B2 AgBr, compare: structure by LDA against the same structure => energy in LDA above the lower structure in its try's report 196 meV per atom
CaCu4P2 (space group R-3m), compare: structure by LDA against the same structure => energy in LDA above the lower structure in its try's report 50 meV per atom